rMS-RPBEl run on ordered Hf0.5Zr0.5N in Pmmn, no. 59, (100) face, d_slab = 14.1 Å finished: theoretical bandgap = 0.0 eV
N12 run on Rh2Sb in Pnma, no. 62, (100) face, d_slab = 11.4 Å finished: theoretical bandgap = 0.0 eV
r2SCAN meta-GGA run on Y4IrAg3 in P4/mmm, no. 123, (110) face, d_slab = 9.9 Å finished: theoretical bandgap = 0.0 eV
AM05 run on LaYAsSb in R3m, no. 160, (11-20) face, d_slab = 4.3 Å finished: theoretical bandgap = 0.8 eV
HSE06 hybrid DFT run on Ru2AgCu3 in Amm2, no. 38, (110) face, d_slab = 4.4 Å finished: theoretical bandgap = 0.0 eV
rVV10 run on H2P2ZrO6 in P-3, no. 147, ultrathin sheet, 1L finished: theoretical bandgap = 4.7 eV
DFT-LDA run on Ti2WAl in P4/mmm, (110) surface, 11.4 Å film finished: theoretical bandgap = 0.0 eV
r2SCAN+D3(BJ)-ATM run on Hf2CuGe in P21/m, no. 11, (010) face, d_slab = 7.5 Å finished: theoretical bandgap = 0.0 eV
BLYP run on Ca2Pt2Cd, film with its surfaces parallel to the (010) planes, ca. 9 Å thick finished: theoretical bandgap = 0.0 eV
DFT-LDA run on PtSbAs in P213, no. 198, (001) face, d_slab = 15.6 Å finished: theoretical bandgap = 0.0 eV
GW (G₀W₀@PBEsol) run on ordered Mg0.25Cd0.25Zn0.5Se0.25S0.75 in Cm, no. 8 finished: theoretical bandgap = 2.2 eV
HISS run on KSrSb in P63/mmc, no. 194, (11-20) face, d_slab = 11.5 Å finished: theoretical bandgap = 0.8 eV